{"formula": "CuAu-ordered Ga0.5Al0.5N", "sg": "P-4m2", "case": "interstitial aluminum, in the growth that favours it most", "xc": "r2SCAN with HSE06 band edges", "remark": "further charges may be stable", "charge-state +3 formation energy (E_F at the VB maximum) [eV]": -0.67}
{"formula": "Mg3VO4", "sg": "Cmmm", "case": "neutral V vacancy, V-rich", "xc": "r2SCAN+U", "E_form [eV]": 1.21}
{"formula": "hexagonal BaZrSe3", "sg": "P63/mmc", "case": "neutral Ba vacancy, Ba-rich", "xc": "r2SCAN+rVV10", "remark": "Another defect let the crystal relax to a form that is 21 meV per atom lower, so the crystal is unstable at 0 K, and these numbers are for the undistorted form", "E_form [eV]": 6.59}
{"formula": "bixbyite In2O3", "case": "hafnium-for-indium substitution", "xc": "HSE06", "remark": "shallow levels aren't counted", "charge state with the lowest formation energy at every E_F in the gap [e]": 1}
{"formula": "antiperovskite Ca3SnO", "case": "fluorine-for-oxygen substitution", "xc": "r2SCAN with HSE06 band edges", "E(+/0) - E_VBM [eV]": 0.37, "E_CBM - E(+/0) [eV]": 0.00}
{"formula": "CrPSe3S", "sg": "C2/m", "case": "(001) surface, ending in 2 Se over Se", "xc": "r2SCAN+rVV10", "surface energy γ [J/m²]": 0.15}
{"formula": "ordered CdTe0.5Se0.5", "sg": "I-42d", "case": "hydrogen interstitial, in the growth that favours it most", "xc": "r2SCAN+rVV10 with HSE06 band edges", "charge-state +1 formation energy (E_F at the VB maximum) [eV]": 0.84, "charge-state -1 formation energy (E_F at the VB maximum) [eV]": 3.33}
{"formula": "monoclinic SrCrO4", "case": "strontium vacancy diffusion, ion charge: 2, path: the easiest that leads in all three directions", "xc": "r2SCAN on a learned potential's paths", "3D migration barrier [eV]": 1.99}
{"formula": "ordered Sn0.125Ge0.875", "sg": "P-43m", "case": "As in dilute solid solution", "xc": "r²SCAN", "remark": "it replaces Sn", "ΔH_sol at saturation [eV]": 0.42, "solute misfit volume [Å³ per solute atom]": -3.4}
{"formula": "Ba3Sc2Cr2As2O5", "sg": "I4/mmm", "case": "(103) face, top layer Ba, then CrO (out of CrO2) and As and, on the other side, top layer O (out of CrO2), then Sc and O", "xc": "r²SCAN", "mean specific surface energy [J/m²]": 0.94, "directionally averaged mean tensile surface stress f [N/m]": 1.1}
{"formula": "terbium magnesium germanide Tb2MgGe2", "sg": "P4/mbm", "case": "(110) face, top layer half a plane of Mg, then Tb", "xc": "r²SCAN", "surface energy γ [J/m²]": 1.41}
{"formula": "yttrium indium selenide YInSe3", "sg": "R3m", "xc": "r2SCAN+rVV10", "bulk interlayer spacing [Å]": 9.64, "d_min (interlayer, atom to atom) [Å]": 3.75}
{"formula": "SiC", "case": "vacancy-mediated bismuth diffusion on the silicon sublattice, 4H, doubly negative, unpaired electrons: 1", "xc": "r²SCAN", "remark": "this method missed its lab check", "migration energy within the (0 0 1) plane [eV]": 3.15}
{"formula": "Mo3S3I", "sg": "R-3", "case": "(01-12) face, top layer I (out of MoI), then S, Mo (out of MoI) and Mo", "xc": "r²SCAN", "surface energy γ [J/m²]": 0.40}
{"formula": "Sr2LaGaO5", "sg": "Fmmm", "case": "interstitial H", "xc": "HSE06", "E(+/-) - E_VBM [eV]": 3.39, "E_CBM - E(+/-) [eV]": 1.60}
{"formula": "MgPSeS2", "sg": "C2/m", "case": "arsenic-for-sulfur substitution", "xc": "HSE06", "remark": "further charges may be stable", "E(3+/+) - E_VBM [eV]": 0.37, "E_CBM - E(3+/+) [eV]": 3.08, "E(+/0) - E_VBM [eV]": 0.71, "E_CBM - E(+/0) [eV]": 2.74, "E(0/-) - E_VBM [eV]": 1.69, "E_CBM - E(0/-) [eV]": 1.76}
{"formula": "β-TeO2", "sg": "Pbca", "case": "(100) face, top layer half a plane of Te, then half a plane of O, half a plane of O, half a plane of O, half a plane of O, half a plane of Te and Te, from the bulk band edges", "xc": "r2SCAN+rVV10", "ionisation energy [eV]": 5.46}
{"formula": "C14 WBe2", "sg": "P63/mmc", "case": "(0001) face, top layer 3 Be, then W", "xc": "r²SCAN", "work function Φ [eV]": 4.90}
{"formula": "barium gallium antimonide BaGa2Sb2", "sg": "Pnma", "case": "(100) face, top layer Ga, then Ba, from the bulk band edges", "xc": "HSE06", "electron affinity [eV]": 3.13}
{"formula": "D022 TaPd3", "sg": "I4/mmm", "case": "one palladium and one tantalum atom with their lattice sites swapped, charge: 0", "xc": "r²SCAN", "energy cost of swapping two nearby atoms [eV]": 2.04}
{"formula": "calcium yttrium sulfide Ca4YS5", "sg": "I4/mmm", "case": "(110) face, top layer Ca4YS5, then Ca4YS5", "xc": "r²SCAN", "surface relaxation Δz of the outer Ca atoms (relative to the slab center, outward positive) [Å]": -0.06, "surface relaxation Δz of the outer S atoms (relative to the slab center, outward positive) [Å]": 0.06, "surface relaxation Δz of the outer Y atoms (relative to the slab center, outward positive) [Å]": -0.26}
{"formula": "Li2SnTeO6", "sg": "Pnn2", "case": "(010) surface, ending in O over 2 O", "xc": "r²SCAN", "calculated band gap at the surface [eV]": 2.32}
{"formula": "orthorhombic CaF2", "case": "lithium-for-calcium substitution, in the growth that favours it most", "xc": "r2SCAN with HSE06 band edges", "charge-state +1 formation energy (E_F at the VB maximum) [eV]": 1.56, "charge-state 0 formation energy (E_F at the VB maximum) [eV]": 2.15, "charge-state -1 formation energy (E_F at the VB maximum) [eV]": 3.38}
{"formula": "Hf5S8", "sg": "R-3m", "case": "(01-12) surface, ending in Hf3S4 over Hf2S4 and, on the other side, ending in Hf2S4 over Hf3S4", "xc": "r²SCAN", "mean specific surface energy [J/m²]": 0.57, "directionally averaged mean tensile surface stress f [N/m]": 1.1}